When Sr$_{2}$SnSe$_{4}$ (Ama2, no. 40) (start: r²SCAN) is calculated with GW (G0W0@r2SCAN), the computed electronic band gap is 3.36 eV.

We ran r2SCAN on the (112) surface of Mg8Pd40BiSb7 (I4/mmm) and found that its surface energy σ is 1.44 J/m².

When CaMgAl (Imma, no. 74) is calculated with r2SCAN+rVV10, the bulk modulus K is 44 GPa.

When the (010) surface of Mo2NiB2 (Immm) (no spin) is calculated with PBEsol, the surface energy σ is 3.40 J/m².

We ran r2SCAN+U on Ca24Co5CrO36 (P-3) and found that its bulk modulus K is 124 GPa.

We ran HSE06 with spin-orbit coupling where it matters, averaged at 300 K, over all directions on Pb$_{4}$SnTe$_{5}$ (R$\bar{3}$m, no. 166) and found that its average hole effective mass (HSE06) is 0.05 m_0.

We ran r2SCAN on Bi$_{2}$W$_{3}$O$_{10}$(TeO$_{3}$)$_{2}$ (C2/c, no. 15) and found that its clamped-ion permittivity ε$_{∞}$ computed with the r2SCAN functional is 5.41.

When Ba$_{2}$BN$_{2}$Br (R$\bar{3}$m, no. 166) is calculated with r2SCAN+rVV10, the bulk modulus K is 44 GPa.

When Mg$_{16}$Si$_{8}$C (Pm, no. 6) (spin-restricted) is calculated with r2SCAN, the mean atomic volume is 18.9 Å3/atom.

We ran r2SCAN on CuZr$_{3}$(P$_{2}$O$_{7}$)$_{4}$ (P1, no. 1) and found that its bulk modulus K is 32 GPa.

When Y$_{8}$VNi$_{7}$Bi$_{8}$ (F$\bar{4}$3m, no. 216) is calculated with r2SCAN, the largest local moment is 3.01 μ_B, the saturation magnetisation μ_0M_s is 0.00 T and the lowest energy among non-FM spin configurations, referenced to FM is -16 meV per magnetic atom.

We ran r2SCAN on an oxygen interstitial (O$_{i}$) in HfTi$_{2}$N$_{2}$ (Immm, no. 71) and found that its single-atom oxygen binding energy in the host is 4.59 eV, its ΔV on adding one O atom is -1.0 Å³ and its total magnetic moment of the cell with one extra O atom relative to the pristine cell is 0.00 μ_B.